{"compound": "AsTeS3", "space_group": "P21/c", "method": "r2SCAN+rVV10", "distance to the next valence band [eV]": 0.35}
{"compound": "ThFeH6", "space_group": "R-3m", "method": "r2SCAN", "distance to the next valence band [eV]": 0.14}
{"compound": "CsRb2Sb2Cl9", "space_group": "P-3m1", "method": "r2SCAN+rVV10", "distance to the next valence band [eV]": 2.05}
{"compound": "C23H18Ag2N12", "space_group": "P1", "method": "r2SCAN+rVV10", "distance to the next valence band [eV]": 0.00}
{"compound": "ordered Mg0.5Zn0.5SiAs2", "space_group": "I-4", "method": "r2SCAN", "distance to the next valence band [eV]": 0.10}
{"compound": "Ga4Al2O9", "space_group": "P-3c1", "method": "r2SCAN", "distance to the next valence band [eV]": 0.00}
{"compound": "C20H24N2O6S2", "space_group": "P-1", "method": "r2SCAN+rVV10", "distance to the next valence band [eV]": 0.12}
{"compound": "C16H24Br2N4O2S2", "space_group": "P-1", "method": "r2SCAN+rVV10", "distance to the next valence band [eV]": 0.28}
{"compound": "La4As2O3S6", "space_group": "Iba2", "method": "r2SCAN", "distance to the next valence band [eV]": 0.04}
{"compound": "TlSmTe2", "space_group": "R-3m", "method": "r2SCAN+rVV10", "distance to the next valence band [eV]": 0.91}
{"compound": "RbNa2Au3As2", "space_group": "R-3m", "method": "r2SCAN+rVV10", "distance to the next valence band [eV]": 0.00}
{"compound": "C11H9CdN7O4", "space_group": "P-1", "method": "r2SCAN+rVV10", "distance to the next valence band [eV]": 0.00}